Computed values

Calculations on In4GaAlN6 (space group Cm) with GFN1-xTB (tight binding) (remark: without LO-TO splitting) yield a highest zone-center phonon frequency of 467 cm-1.

Calculations on Ca3Mg3Gd2 (space group R-3m) with PBEsol yield a volume of 31 Å³/atom.